Within r²SCAN0, a neutral Ca vacancy in CaB2SnO6 (R-3) (40-atom cell) is found to have a computed largest spacing between adjacent energy levels near the Fermi level of 5.427 eV, a computed E$_{gap}$ (HOMO-LUMO) of 0.553 eV, a net spin magnetization integrated over the cell of 2 μ_B and a maximum atom-resolved spin moment of 0.216 μ_B.

A substitutional O impurity at the F site (2-fold site) in AgF$_6$NaTl$_2$ (R3) (1 in 18) was studied in DD-PBE0, where its computed largest spacing between adjacent energy levels near the Fermi level equals 3.960 eV, its computed E$_{gap}$ (HOMO-LUMO) equals 3.960 eV, its net spin magnetization integrated over the cell equals 1 μ_B and its maximum atom-resolved spin moment equals 0.542 μ_B.

V substituting for Al in double perovskite Sr2AlTaO6 (Fm-3m) (1 in 4) was studied in PBEsol, where its computed largest spacing between adjacent energy levels near the Fermi level equals 2.064 eV and its computed E$_{gap}$ (HOMO-LUMO) equals 0.000 eV.

Neutral Cu in an interstitial position in Br$_2$CoH$_4$O$_2$ (C2/m) (27-atom cell) was studied in PBEsol, where its computed largest spacing between adjacent energy levels near the Fermi level equals 0.700 eV and its computed E$_{gap}$ (HOMO-LUMO) equals 0.000 eV.

Within B3LYP, a substitutional Bi impurity at the Sb site (11-fold site) in Ru$_3$Sb$_2$Ti$_2$ (R3m) (1 in 14) is found to have a computed largest spacing between adjacent energy levels near the Fermi level of 1.489 eV and a computed E$_{gap}$ (HOMO-LUMO) of 1.489 eV.

Within HSE12s, AgCd2GaS4 (Pmn21) is found to have a computed largest spacing between adjacent energy levels near the Fermi level of 2.341 eV and a computed E$_{gap}$ (HOMO-LUMO) of 2.341 eV. When it is measured, the optical gap is 2.15 eV (orthorhombic, 300 K).

A neutral Se monovacancy (site 1 of 3) in a sheet of Se$_3$V$_2$ (30-atom cell) was studied in HISS, where its computed largest spacing between adjacent energy levels near the Fermi level equals 0.478 eV and its computed E$_{gap}$ (HOMO-LUMO) equals 0.478 eV.

Within B1WC, a substitutional Sn impurity at the Si site in AsCd$_2$P$_3$Si$_2$ (C2) (25% Sn) is found to have a computed largest spacing between adjacent energy levels near the Fermi level of 1.972 eV and a computed E$_{gap}$ (HOMO-LUMO) of 1.972 eV.

Within GW (G0W0@HSE06), BeZnS2 (P-4m2) is found to have a computed largest spacing between adjacent energy levels near the Fermi level of 4.498 eV and a computed E$_{gap}$ (HOMO-LUMO) of 4.498 eV.

A substitutional Si impurity at the As site (site 2 of 2) in Al$_5$As$_4$Sb (Cm) (1 in 12) was studied in HSE06, where its computed largest spacing between adjacent energy levels near the Fermi level equals 1.489 eV and its computed E$_{gap}$ (HOMO-LUMO) equals 0.000 eV.

Within PBEsol, Bi substituting for Hg in Cd2HgZnTe4 (Pm) (1 in 4) is found to have a computed largest spacing between adjacent energy levels near the Fermi level of 0.693 eV and a computed E$_{gap}$ (HOMO-LUMO) of 0.000 eV.

Fe substituting for Mg in Mg2AgAlS4 (I-42m) (1 in 16) was studied in HSE06+SOC, where its computed largest spacing between adjacent energy levels near the Fermi level equals 3.343 eV, its computed E$_{gap}$ (HOMO-LUMO) equals 3.343 eV, its net spin magnetization integrated over the cell equals 3.997 μ_B, its maximum atom-resolved spin moment equals 3.571 μ_B and its largest magnitude of the atomic orbital moment μ$_L$ equals 0.141 μ_B.

A substitutional Ag impurity at the Cu site in CuAu-ordered CuInS$_2$ (P$\bar{4}$m2) (25% Ag) was studied in r²SCANh+SOC, where its computed largest spacing between adjacent energy levels near the Fermi level equals 1.002 eV and its computed E$_{gap}$ (HOMO-LUMO) equals 1.002 eV. In the lab, undoped CuInS2 (chalcopyrite, I-42d) shows a band gap of 1.5 eV (298 K).

IrO$_6$Sr$_3$ (R$\bar{3}$) was studied in HSE06 (remark: not the ground state), where its computed largest spacing between adjacent energy levels near the Fermi level equals 1.980 eV.

Within ωB97X, a substitutional Sb impurity at the P site in H$_{10}$MgO$_{10}$P$_2$ (P$\bar{1}$) (1 in 4) is found to have a computed largest spacing between adjacent energy levels near the Fermi level of 10.50 eV and a computed E$_{gap}$ (HOMO-LUMO) of 10.50 eV.

Within HSE06, a substitutional Sn impurity at the Ga site (site 2 of 7) in As$_3$Ga$_7$InP$_5$ (Pm) (1 in 28) is found to have a computed largest spacing between adjacent energy levels near the Fermi level of 1.538 eV and a computed E$_{gap}$ (HOMO-LUMO) of 0.000 eV.